DFT results

formula, symmetry, case, method, remark, result
Ba4Sc3O10, I4/mmm, "neutral Sc vacancy (site 2 of 2), 34-atom cell, from the pure elements", SevenNet-l3i5 (machine-learned potential), -, formation energy E_f 13.21 eV
CaLa2Zn3, "P4/mmm, tetragonal", "V_Ca^0, relative to the pure elements, supercell of 24 atoms", DFT-r2SCAN, -, formation energy E_f 2.10 eV
Pd3PtGe2, "C2/c, monoclinic", -, mBEEF, -, "near-Fermi-level density of states (DOS, window half-width ≈ 0.4 eV) 0.199 states/eV per atom"
(11-20) BaPdCuGa surface, "R3m, rhombohedral", 4.4 Å slab, DFT-PBEsol, -, surface energy γ 0.88 J m-2
Mo, Im-3m, "Sc substituting for Mo, 1 in 32", DFT-r2SCAN, -, unit-cell parameter a 3.157 Å; avg. dopant–NN distance (8 neighbors) 2.789 Å; relative change in mean atomic volume 0.579 %
SiBi3S6, "Cmc21, orthorhombic", "Ga_Si, on 1 of 4 sublattice sites", PET-OMat-S (machine-learned potential), -, substitution energy -0.66 eV
Cs2PdF4, "P4/mmm, tetragonal", "Ba_Cs, on 1 of 8 sublattice sites", DFT-PBEsol, -, substitution energy -2.05 eV
NiV2F12, P-1, "sheet, 1 layer", r2SCAN+rVV10, doubtful, reciprocal of the direction-averaged inverse hole effective mass 8.258 mₑ
LiCaGaN2, "P21/c, monoclinic", "As_N (site 2 of 2), on 1 of 16 sublattice sites", SOGGA, doubtful: it includes the strain energy of another functional's geometry, substitution energy 2.35 eV
NbWMoSe6, "Cm, monoclinic", "As_Se (site 3 of 6), on 1 of 18 sublattice sites", rVV10, -, substitution energy 1.38 eV
YCd2SbO6, "R3, rhombohedral", "V_Sb^0, supercell of 40 atoms", r2SCAN+D3(BJ)-ATM, -, net spin magnetisation per cell 5 Bohr magnetons; maximum site-projected spin moment 0.770 Bohr magnetons
MgAg2GeO4, I-4, -, DFT-r2SCAN, -, E_form -1.52 eV/atom